Computed values

Q: What does PET-OMAD-S (machine-learned potential) give for Cu2HgIn2S5 [Cm]?
A: The incompressibility is 68 GPa.

Task: estimate the HSE06 result for trigonal ordered Ba0.5Ca0.5ZnAg [P-3m1].
Answer: incompressibility 34 GPa